PET-OMat-S (machine-learned potential) gives Ba₃Cs₂Sr₃ in R3m (uniaxially strained by +1% along [0001]) a V/N of 67.7 A^3/atom.

SevenNet-0+D3(BJ) (machine-learned potential) predicts that NaO₈Ta₃ in Pmmn (uniaxially strained by +1.2% along [010]) has a total energy per atom referenced to zero strain of 0.715 meV/atom and a uniaxial stress (tension positive) of 1.335 GPa.